Calculated properties

We ran r²SCAN on Au₃Sn₂ [Fdd2, No. 43] and found that its optical reflectivity R at 450 nm is 74 %, its optical reflectivity R at 550 nm is 76 %, its optical reflectivity R at 633 nm is 75 % and its optical reflectivity R at 650 nm is 75 %.